DFT results

With ωB97X-D3(BJ), we obtain for the homogeneous gas-phase CuCl + GeH3 reaction producing a free copper atom plus GeH3Cl a length of the newly formed Ge–Cl bond in the second product of 2.15 angstrom, a Mayer bond order of the new Ge-Cl bond in the second product of 1.01 and a Ge Hirshfeld charge (product 2) of 0.33 e.